Simulation summary

crystal	space group	case	method	remark	electron affinity [eV]	lab value
mercury(II) telluride	-	(110)-oriented slab, approximately 7 Å thick, with Se on the outermost Te sites	r²SCAN	-	4.94	-
ordered Bi2Te2.5S0.5	-	nanosheet	HSE	doubtful	4.35	-
InP	-	(110) film, about 13 Å thick, with N for the outermost P	HSE06@PBE	-	5.09	-
ordered WS0.5Se1.5	P2/m, no. 10	nanosheet, 2-layer stack	revPBE	-	3.36	-
MgZn2S2Se	P3m1	(11-20) surface, 5.9 Å film	PBEsol+D3(BJ)	-	3.46	-
zinc tin antimonide	-	(110)-oriented slab, ~9 Å thick	HSE06@PBE	-	4.27	-
orthorhombic magnesium silicon nitride	-	(010) surface plane, t_film = 9.7 Å	GGA-PBE	-	2.60	-
Ba3Zn2As4 (barium zinc arsenide)	C2/m, no. 12	(010) surface plane, t_film = 9.0 Å	PBE+D3(BJ)	-	2.92	-
CdPdO2 (cadmium palladium oxide)	Pmna, no. 53	(110) surface plane, t_film = 3.5 Å	HSEsol	-	4.60	-
α-gallia	-	(0001) surface plane, t_film = 6.7 Å	GGA-PBEsol	-	4.09	Ga2O3 (C2/m): electron affinity 4 eV
Cs2PtI6	Fm-3m	(111) surface, 19.5 Å film	GGA-PBEsol	-	4.86	-
InGaO3	R-3	(0001) surface, 18.8 Å film	LDA	-	5.06	-